Within DFT-r2SCAN, Ba4PdGa in C2/c is found to have a n(Ba 5p) per atom summed over filled states of 6.0, a mean energy of the filled barium 5p states measured from the Fermi level of -14.42 eV, a n(Pd 4d) per atom summed over filled states of 9.7, a mean energy of the filled palladium 4d states measured from the Fermi level of -2.82 eV, a n(Ga 4s) per atom summed over filled states of 1.7 and a mean energy of the filled gallium 4s states measured from the Fermi level of -5.43 eV.
Within DFT-r2SCAN, Cr3Ni12Cu in P4/mmm is found to have a n(Cr 3d) per atom summed over filled states of 5.1, a mean energy of the filled chromium 3d states measured from the Fermi level of -2.49 eV, a n(Ni 3d) per atom summed over filled states of 8.8, a mean energy of the filled nickel 3d states measured from the Fermi level of -2.13 eV, a n(Cu 3d) per atom summed over filled states of 9.7 and a mean energy of the filled copper 3d states measured from the Fermi level of -2.91 eV.
Within r2SCAN+U, CaCrLa₂O₆ in P-1 is found to have a n(La 5d) per atom summed over filled states of 1.2, a DOS-weighted average of E − E_VBM over occupied La 5d states of -2.77 eV, a n(La 4f) per atom summed over filled states of 0.2, a DOS-weighted average of E − E_VBM over occupied La 4f states of -1.94 eV, a n(Cr 3d) per atom summed over filled states of 3.9 and a DOS-weighted average of E − E_VBM over occupied Cr 3d states of -2.88 eV.
Within DFT-r2SCAN, Cu₂FeRh in I-4m2 is found to have a n(Fe 3d) per atom summed over filled states of 6.5, a mean energy of the filled iron 3d states measured from the Fermi level of -3.55 eV, a n(Rh 4d) per atom summed over filled states of 8.6, a mean energy of the filled rhodium 4d states measured from the Fermi level of -2.71 eV, a n(Cu 3d) per atom summed over filled states of 9.7 and a mean energy of the filled copper 3d states measured from the Fermi level of -3.07 eV.
Within DFT-r2SCAN, Sr3Pd2Au3 in Cmcm is found to have a n(Pd 4d) per atom summed over filled states of 9.7, a mean energy of the filled palladium 4d states measured from the Fermi level of -2.37 eV, a n(Au 5d) per atom summed over filled states of 9.8 and a mean energy of the filled gold 5d states measured from the Fermi level of -4.48 eV.
Within DFT-r2SCAN, Ga₃Sc₃Zn₂ in Cmcm is found to have a n(Sc 3d) per atom summed over filled states of 1.9, a mean energy of the filled scandium 3d states measured from the Fermi level of -1.60 eV, a n(Zn 3d) per atom summed over filled states of 9.9, a mean energy of the filled zinc 3d states measured from the Fermi level of -7.62 eV, a n(Ga 4s) per atom summed over filled states of 1.3 and a mean energy of the filled gallium 4s states measured from the Fermi level of -6.75 eV.
Within DFT-r2SCAN, ScCoCuAl in F-43m is found to have a n(Sc 3d) per atom summed over filled states of 2.1, a mean energy of the filled scandium 3d states measured from the Fermi level of -2.26 eV, a n(Co 3d) per atom summed over filled states of 7.8, a mean energy of the filled cobalt 3d states measured from the Fermi level of -2.27 eV, a n(Cu 3d) per atom summed over filled states of 9.7 and a mean energy of the filled copper 3d states measured from the Fermi level of -3.69 eV.
Within r2SCAN+U, K2CuP2O7 in P-421m is found to have a n(O 2p) per atom summed over filled states of 5.1 and a DOS-weighted average of E − E_VBM over occupied O 2p states of -2.73 eV.
Within DFT-r2SCAN, Cu₄RuY₅ in P4/mmm is found to have a n(Y 4d) per atom summed over filled states of 2.2, a mean energy of the filled yttrium 4d states measured from the Fermi level of -2.01 eV, a n(Ru 4d) per atom summed over filled states of 7.5, a mean energy of the filled ruthenium 4d states measured from the Fermi level of -1.78 eV, a n(Cu 3d) per atom summed over filled states of 9.7 and a mean energy of the filled copper 3d states measured from the Fermi level of -3.17 eV.
AuGaPdSc in F-43m was studied in DFT-r2SCAN, where its n(Ga 4s) per atom summed over filled states equals 1.3, its mean energy of the filled gallium 4s states measured from the Fermi level equals -6.92 eV, its n(Ga 4p) per atom summed over filled states equals 2.6 and its mean energy of the filled gallium 4p states measured from the Fermi level equals -3.38 eV.
Sc3IrB7 in Cmcm was studied in DFT-r2SCAN, where its n(Sc 3d) per atom summed over filled states equals 1.9, its mean energy of the filled scandium 3d states measured from the Fermi level equals -2.99 eV, its n(Ir 5d) per atom summed over filled states equals 7.5, its mean energy of the filled iridium 5d states measured from the Fermi level equals -5.16 eV, its n(B 2p) per atom summed over filled states equals 2.6 and its mean energy of the filled boron 2p states measured from the Fermi level equals -4.93 eV.
Within DFT-r2SCAN, Y2GaAl3 in Pmm2 is found to have a n(Y 4d) per atom summed over filled states of 2.3, a mean energy of the filled yttrium 4d states measured from the Fermi level of -2.10 eV, a n(Ga 4s) per atom summed over filled states of 1.0, a mean energy of the filled gallium 4s states measured from the Fermi level of -7.21 eV, a n(Ga 4p) per atom summed over filled states of 2.3 and a mean energy of the filled gallium 4p states measured from the Fermi level of -2.89 eV.
Within r2SCAN+rVV10, C12H14N10O in P-1 is found to have a n(C 2p) per atom summed over filled states of 2.4, a DOS-weighted average of E − E_VBM over occupied C 2p states of -5.08 eV, a n(H 1s) per atom summed over filled states of 0.5, a DOS-weighted average of E − E_VBM over occupied H 1s states of -6.60 eV, a n(O 2p) per atom summed over filled states of 5.0 and a DOS-weighted average of E − E_VBM over occupied O 2p states of -3.54 eV.
Within DFT-r2SCAN, AgGa₃Sc₄ in P4/mmm is found to have a n(Sc 3d) per atom summed over filled states of 1.9, a mean energy of the filled scandium 3d states measured from the Fermi level of -1.90 eV, a n(Ag 4d) per atom summed over filled states of 9.7, a mean energy of the filled silver 4d states measured from the Fermi level of -5.45 eV, a n(Ga 4s) per atom summed over filled states of 1.3 and a mean energy of the filled gallium 4s states measured from the Fermi level of -6.64 eV.
Within r2SCAN+rVV10, La3PN in P21/m is found to have a n(La 5d) per atom summed over filled states of 1.8, a mean energy of the filled lanthanum 5d states measured from the Fermi level of -2.03 eV, a n(La 4f) per atom summed over filled states of 0.2, a mean energy of the filled lanthanum 4f states measured from the Fermi level of -2.14 eV, a n(P 3p) per atom summed over filled states of 3.7 and a mean energy of the filled phosphorus 3p states measured from the Fermi level of -2.50 eV.
Within DFT-r2SCAN, Pt₄Sc₄Y₅ in I4/m is found to have a n(Y 4d) per atom summed over filled states of 2.0, a mean energy of the filled yttrium 4d states measured from the Fermi level of -1.85 eV, a n(Sc 3d) per atom summed over filled states of 1.8, a mean energy of the filled scandium 3d states measured from the Fermi level of -1.67 eV, a n(Pt 5d) per atom summed over filled states of 9.0 and a mean energy of the filled platinum 5d states measured from the Fermi level of -3.63 eV.
Within r2SCAN+rVV10, BiP₂S₇Tl₂ in C2/c is found to have a n(P 3p) per atom summed over filled states of 2.9, a n(S 3p) per atom summed over filled states of 4.5 and a DOS-weighted average of E − E_VBM over occupied S 3p states of -2.26 eV.
AgF₆Sr₂ in P-1 was studied in DFT-r2SCAN, where its n(Ag 4d) per atom summed over filled states equals 9.3, its DOS-weighted average of E − E_VBM over occupied Ag 4d states equals -2.11 eV, its n(F 2p) per atom summed over filled states equals 5.7 and its DOS-weighted average of E − E_VBM over occupied F 2p states equals -2.34 eV.
FeGaPtTi in F-43m was studied in DFT-r2SCAN, where its n(Ga 4s) per atom summed over filled states equals 1.2, its mean energy of the filled gallium 4s states measured from the Fermi level equals -7.69 eV, its n(Ga 4p) per atom summed over filled states equals 2.7 and its mean energy of the filled gallium 4p states measured from the Fermi level equals -3.84 eV.
CdKPS₄ in P2₁/m was studied in r2SCAN+rVV10, where its n(K 3p) per atom summed over filled states equals 6.0, its DOS-weighted average of E − E_VBM over occupied K 3p states equals -13.09 eV, its n(Cd 4d) per atom summed over filled states equals 10, its DOS-weighted average of E − E_VBM over occupied Cd 4d states equals -7.74 eV, its n(P 3p) per atom summed over filled states equals 2.8 and its n(S 3p) per atom summed over filled states equals 4.8.
Within DFT-r2SCAN, Ge₂La₂Rh in C2/m is found to have a n(La 5d) per atom summed over filled states of 2.1, a mean energy of the filled lanthanum 5d states measured from the Fermi level of -2.15 eV, a n(La 4f) per atom summed over filled states of 0.2, a mean energy of the filled lanthanum 4f states measured from the Fermi level of -1.57 eV, a n(Rh 4d) per atom summed over filled states of 8.3 and a mean energy of the filled rhodium 4d states measured from the Fermi level of -2.44 eV.
Within DFT-r2SCAN, PtRuZr₆ in I4/mmm is found to have a n(Zr 4d) per atom summed over filled states of 3.1, a mean energy of the filled zirconium 4d states measured from the Fermi level of -1.63 eV, a n(Ru 4d) per atom summed over filled states of 7.4, a mean energy of the filled ruthenium 4d states measured from the Fermi level of -2.36 eV, a n(Pt 5d) per atom summed over filled states of 8.9 and a mean energy of the filled platinum 5d states measured from the Fermi level of -4.21 eV.
Within r2SCAN+U, AcNiO₆Ru in P312 is found to have a n(Ru 4d) per atom summed over filled states of 5.5, a DOS-weighted average of E − E_VBM over occupied Ru 4d states of -4.11 eV, a n(O 2p) per atom summed over filled states of 4.7 and a DOS-weighted average of E − E_VBM over occupied O 2p states of -3.11 eV.
Within r2SCAN+rVV10, BrClO₂Rb₆ in Cmmm is found to have a n(Rb 4p) per atom summed over filled states of 6.0, a DOS-weighted average of E − E_VBM over occupied Rb 4p states of -11.73 eV, a n(O 2p) per atom summed over filled states of 5.4, a DOS-weighted average of E − E_VBM over occupied O 2p states of -0.56 eV, a n(Br 4p) per atom summed over filled states of 5.7 and a DOS-weighted average of E − E_VBM over occupied Br 4p states of -4.33 eV.
Within DFT-r2SCAN, GeYZn₁₁ in C2/m is found to have a n(Y 4d) per atom summed over filled states of 3.0, a mean energy of the filled yttrium 4d states measured from the Fermi level of -2.41 eV, a n(Zn 3d) per atom summed over filled states of 10, a mean energy of the filled zinc 3d states measured from the Fermi level of -7.98 eV, a n(Ge 4s) per atom summed over filled states of 1.7 and a mean energy of the filled germanium 4s states measured from the Fermi level of -9.23 eV.
K₃Pa₂PuSe₆ in C2/m was studied in r2SCAN+rVV10, where its n(Pu 5f) per atom summed over filled states equals 5.6, its DOS-weighted average of E − E_VBM over occupied Pu 5f states equals -0.71 eV, its n(Se 4p) per atom summed over filled states equals 4.6 and its DOS-weighted average of E − E_VBM over occupied Se 4p states equals -3.66 eV.
CsI₆LiTe in P312 was studied in r2SCAN+rVV10, where its n(Cs 5p) per atom summed over filled states equals 6.0, its DOS-weighted average of E − E_VBM over occupied Cs 5p states equals -7.37 eV, its n(Te 5s) per atom summed over filled states equals 2.0, its DOS-weighted average of E − E_VBM over occupied Te 5s states equals -11.17 eV, its n(Te 5p) per atom summed over filled states equals 3.2 and its n(I 5p) per atom summed over filled states equals 5.4.
Within DFT-r2SCAN, Cu₂IrSr in R3m is found to have a n(Ir 5d) per atom summed over filled states of 8.6, a mean energy of the filled iridium 5d states measured from the Fermi level of -2.28 eV, a n(Cu 3d) per atom summed over filled states of 9.7 and a mean energy of the filled copper 3d states measured from the Fermi level of -3.01 eV.
Within DFT-r2SCAN, Au₄Ba in C2/m is found to have a n(Ba 5p) per atom summed over filled states of 6.0, a mean energy of the filled barium 5p states measured from the Fermi level of -13.52 eV, a n(Au 5d) per atom summed over filled states of 9.8 and a mean energy of the filled gold 5d states measured from the Fermi level of -4.00 eV.
Bi₂NiO₈Os in P-1 was studied in r2SCAN+U, where its n(Os 5d) per atom summed over filled states equals 4.8, its mean energy of the filled osmium 5d states measured from the Fermi level equals -6.14 eV, its n(O 2p) per atom summed over filled states equals 4.9 and its mean energy of the filled oxygen 2p states measured from the Fermi level equals -3.42 eV.
Co₃O₁₆Te₂Ti₃ in Cm was studied in r2SCAN+U, where its n(Co 3d) per atom summed over filled states equals 7.1, its DOS-weighted average of E − E_VBM over occupied Co 3d states equals -3.28 eV, its n(Ti 3d) per atom summed over filled states equals 1.9, its DOS-weighted average of E − E_VBM over occupied Ti 3d states equals -3.91 eV, its n(Te 5s) per atom summed over filled states equals 0.7 and its DOS-weighted average of E − E_VBM over occupied Te 5s states equals -10.33 eV.
Ag₂LaZn₉ in R-3m was studied in DFT-r2SCAN, where its n(Zn 3d) per atom summed over filled states equals 10 and its mean energy of the filled zinc 3d states measured from the Fermi level equals -7.92 eV.